| compound | system | theory | remark | result |
|---|---|---|---|---|
| amorphous In-Ga-Zn oxide (In:Ga:Zn = 5:1:3) | In atom (bonded to 5 O; 2.72 Å from the defect) at interstitial H (charge +1; as a hydroxyl; nearest metals Zn at 2.4 Å, Zn at 2.5 Å, Zn at 2.5 Å, In at 2.6 Å and In at 2.7 Å) | HSE06 on r2SCAN geometries | such values missed their lab check, which had only other elements; a learned potential made the glass; the structure isn't a minimum in HSE06; includes a lasting rearrangement of the glass | ¹¹⁵In NQCC (C_Q) -224 MHz |
| amorphous multicomponent oxide with In, Ga and Zn cations in a mole ratio of 3:2:1 | In atom (bonded to 5 O; 3.33 Å from the defect) at interstitial H (charge -1; as H on metal; nearest metals Ga at 1.7 Å, Ga at 1.9 Å, Ga at 2.8 Å, Ga at 2.9 Å and In at 3.3 Å) | r²SCAN | such values missed their lab check, which had only other elements; a learned potential made the glass; usually not the lowest form at this charge | ¹¹⁵In NQCC (C_Q) 226 MHz; asymmetry ηQ of the quadrupole coupling tensor 0.69 |